gaseous CdH, name: cadmium monohydride by binary-encounter-Bethe (BEB) theory on Hartree-Fock orbitals with an ωB97M-V threshold (remark: not checked against measurements) -> total ionisation cross section σ_ion for 50 eV electrons 5.02 Å², total ionisation cross section σ_ion for 70 eV electrons 5.12 Å², total ionisation cross section σ_ion for 100 eV electrons 4.91 Å², total ionisation cross section σ_ion for 200 eV electrons 3.99 Å², total ionisation cross section σ_ion for 500 eV electrons 2.47 Å², total ionisation cross section σ_ion for 1000 eV electrons 1.55 Å²
Si3N4 on the polar faces of GaN, N atom (bonded to 3 Si at 1.64 to 1.80 Å; 2.9 Å from the defect's centre; 4.3 Å into the amorphous Si3N4 from the interface at the Ga face (0001) of GaN) at an N vacancy (charge +1; 5.1 Å into the amorphous Si3N4 from the interface at the Ga face (0001) of GaN) in a stack by r²SCAN ΔSCF on HSE06 geometries (remark: atoms' shifts narrowly missed their lab check; one small model of the interface; includes a wider rearrangement of the stack; atoms move off their sites; includes this model's interface dipole; not converged with the cell's size) -> N 1s core-level shift relative to the mean binding energy inside defect-free GaN 0.78 eV
2×1 (001) face of Ge with hydrogen on the spectator sites and one dimer made up of the first atom and one C atom, reaction Cl* + H* → HCl(g) (recombinative desorption) at neighbouring atoms of two dimers in one row (Ge-Cl and Ge-H), 2.56 nm² slab cell by r²SCAN+rVV10 (remark: not checked against measurements) -> ΔE to the non-interacting products (reaction energy) 2.41 eV
Σ3 [1-10] (22-1)_1/(001)_2 asymmetric tilt boundary in a bcc W bicrystal by r2SCAN (remark: not checked against measurements) -> W_sep (work of separation) 6.38 J m⁻²
an adlayer of Cp on Ru(10-15), 1.35 nm² cell by rev-vdW-DF2 (remark: not checked against measurements) -> mean energy of formation per adsorbate from CH4(g) and H2(g) at 0.7 per nm² 3.30 eV, mean energy of formation per adsorbate from CH4(g) and H2(g) at 1.5 per nm² 3.42 eV, mean energy of formation per adsorbate from CH4(g) and H2(g) at 2.2 per nm² 3.47 eV, mean energy of formation per adsorbate from CH4(g) and H2(g) at 3.0 per nm² 3.55 eV, mean energy of formation per adsorbate from CH4(g) and H2(g) at 4.4 per nm² 4.50 eV
amorphous InGaZnO4 of low density (5.53 g/cm³), H on metal at an O vacancy holding one H (charge +1) by HSE06 on r²SCAN geometries (remark: such values missed their lab check, which had only other elements; a learned potential made the glass; some sites aren't minima in HSE06; some sites include a lasting rearrangement of the glass) -> average absolute value of C_Q(²H) across 24 sites 0.063 MHz, smallest absolute ²H quadrupole coupling constant C_Q among 24 sites 0.032 MHz, highest absolute value of C_Q(²H) across 24 sites 0.083 MHz, 1σ scatter of absolute ²H C_Q values over 24 sites 0.014 MHz, size of the quadrupole coupling C_Q of ²H (mean over the 7 sites where it's bonded to 1 Ga and 1 Zn) 0.069 MHz, size of the quadrupole coupling C_Q of ²H (mean over the 5 sites where it's bonded to 2 In) 0.054 MHz
the gas-phase reaction Zn(OtBu)2 + H2O → Zn(OH)(OtBu) + tBuOH by r²SCAN-D4//PBE0-D3(BJ) (remark: not checked against measurements) -> enthalpy of reaction at 298 K 2.4 kJ/mol
Hf0.5Zr0.5O2 in the polar orthorhombic Pca2_1 structure with La replacing 6.25% and Sc replacing 6.25% of the cations, charge-balanced by vacancies on 3.12% of the O sites, σ = 0, single SQS configuration, Hf14Zr14La2Sc2O62 by HSE06 (remark: not checked against measurements; the polar phase is strongly distorted) -> calculated energy band gap (counting any defect levels) 5.43 eV
gas-phase reaction SnCl3(NMe2) → SnHCl3 + MeN=CH2 by transition-state theory on r²SCAN-D4//PBE0-D3(BJ) (remark: not checked against measurements) -> base-10 logarithm of the high-pressure limiting rate constant (in s⁻¹) at 200 °C -12.0, base-10 logarithm of the high-pressure limiting rate constant (in s⁻¹) at 300 °C -7.6, base-10 logarithm of the high-pressure limiting rate constant (in s⁻¹) at 400 °C -4.4
freestanding (011)-oriented ZrO2 thin film 8 cation layers thick, cut from the ferroelectric orthorhombic Pca2_1 phase, polarized along c, with Cl⁻ and H⁺ adsorbed on the positive and negative surfaces respectively, each at a coverage of 1 per 38 Å² by one-shot HSE06 on r²SCAN+rVV10 orbitals and geometries (remark: not checked against measurements; sensitive to the arrangement of H; the k-mesh can miss a band edge) -> ionization potential of the positively poled surface 9.10 eV, E_vac − E_VBM at the negative polar surface 6.48 eV, P+ surface electron affinity 4.14 eV, electron affinity (negative polarization face) 1.52 eV, calculated energy band gap (counting any surface states) 4.96 eV
Zr5CdPb3 in P63/mcm, r2SCAN structure by r²SCAN + spin-orbit coupling + Boltzmann transport with a constant relaxation time (remark: the same calculation in r2SCAN missed its lab check on Hall coefficients for a constant mean free path; so anisotropic that a polycrystal's value can lie far from the mean) -> low-field Hall coefficient R_0 for H ∥ a at T = 295 K -5.83 ×10⁻¹⁰ m³/C, ordinary Hall resistivity per unit field ρ_H/B at 295 K for weak B along c (negative for electron-like conduction) 12.2 ×10⁻¹⁰ m³/C, orientationally averaged weak-field ordinary Hall coefficient at 295 K 0.180 ×10⁻¹⁰ m³/C
Ba-doped, O-deficient tetragonal Hf0.75Zr0.25O2 (P42/nmc) with Ba on 3.12% of cation sites and compensating vacancies on 1.56% of O sites, σ = 0, single SQS configuration, Hf23Zr8BaO63 by r2SCAN (remark: the same calculation in r2SCAN+rVV10 missed its lab check; the tetragonal cell is distorted, and is tetragonal only on average) -> ε_r^S (static, mean) 37.4, smallest principal component of the clamped static dielectric tensor 29.7, middle eigenvalue of the static dielectric tensor at fixed strain 32.9, largest eigenvalue of the static dielectric tensor at fixed strain 49.8
Si–O bond-breaking reaction in the etching of SiO2 by aqueous HF2⁻ with NH4⁺, modeled by the Si(OSiH3)(OH)2-OSiH3 cluster, 3 more waters included explicitly, 1 mol dm⁻³ etchant with its components already associated, proceeds associatively by PBE0-D3(BJ)/SMD//B3LYP-D4 (remark: this method missed its lab check; the change with temperature is unreliable) -> log10 of the pseudo-first-order Eyring rate constant per bond in s⁻¹ at 80 °C and 1 mol/L preassociated etchant 2.6
beta-N4Si3 in P63/m, N vacancy defect neighboring substitutional Mg on the Si site (Vac(N)–Mg(Si)), charge 0, spin 1/2, on the N site with 3 Si at a mean 1.73 Å, about Cs symmetry, nucleus: N with 3 Si at 1.69 to 1.77 Å, 4.64 Å from the atom with the most spin by HSE06 (remark: this charge is never the stable one) -> isotropic ¹⁴N hfcc 14.8 MHz, dipolar hyperfine coupling T of ¹⁴N (A∥ = A_iso + 2T) 2.50 MHz, ¹⁴N quadrupole coupling constant e²qQ/h -2.01 MHz, asymmetry of the EFG tensor 0.30, Voronoi spin population of the atom 0.048 electrons, integrated s spin density inside the atomic PAW sphere 0.005 electrons
CO2 adsorbed on hydroxylated bixbyite Y2O3(111), with 3.1 bridging OH per nm², coverage 0.52 per nm², intact by RPBE-D3//r²SCAN+rVV10 (remark: not checked against measurements) -> adsorption energy (negative if bound) -1.02 eV
single gas-phase pair of neutral Ge and Rh atoms, most stable electronic state found, E = 0 for the dissociated atoms by scalar-relativistic CCSD(T) (remark: not checked against measurements) -> interaction energy at a separation of 1.5 Å 10.42 eV, interaction energy at a separation of 1.6 Å 4.471 eV, interaction energy at a separation of 1.8 Å -1.479 eV, interaction energy at a separation of 2 Å -3.415 eV